DFT results

Within r2SCAN, KNaN2Cl (C2/m) is found to have an atomic volume of 20.0 Å3/atom.
δ-WC was studied in LDA, where its DOS within ~0.2 eV of E$_{F}$ equals 0.152 states/eV per atom and its mean Fermi velocity ⟨v$_{F}$⟩ equals 5.346 10⁵ m/s.
Within PBEsol, InBSb$_{2}$ (P$\bar{4}$m2) (uniaxially strained by +0.8% along [001]) is found to have an atomic volume of 25.4 Å3/atom.
Within PET-MAD-S 1.6 (machine-learned potential), Ga$_{4}$PN$_{3}$ (P6$_{3}$mc) is found to have an atomic volume of 13.3 Å3/atom.